First-principles data

We ran DFT-PBEsol on CuAu-I ordered InGaAs2 (space group P-4m2) and found that its lowest zone-center optical phonon frequency (negative if imaginary) is 57.78 1/cm. When In2PAs (space group P-4m2) is calculated with DFT (LDA), the volume per atom is 26.2 Å³/atom. When Mg2 O3 Zn1 (space group I4/mmm) (uniaxial [100] strain of +0.8%) is calculated with DFT-PBEsol, the E_strain is 0.449 meV/atom and the σ (uniaxial, tension positive) is 2.117 GPa. We ran PBE0@PBE on Bi1 Ga1 Lu2 O6 (space group P-6m2) and found that its calculated band gap is 2.84 eV.